crystal	system	method	remark	mixing energy relative to isostructural BN and BP sheets [meV/atom]
B2PN	sheet	DFT-r2SCAN	doubtful: the cell and its end members may not have kept one structure	435.6